Computed values

Calculations on HfPtSSe₃ in P3m1 with r2SCAN+D3(BJ) yield a formation energy of -1.08 eV/atom. Calculations on W₃VC₄ in Amm2 with GGA-PBEsol yield a formation energy of -0.22 eV/atom.